{"formula": "tetragonal MoHfN", "sg": "P4/nmm", "xc": "DFT (r2SCAN)", "energy of formation [eV/atom]": -1.28}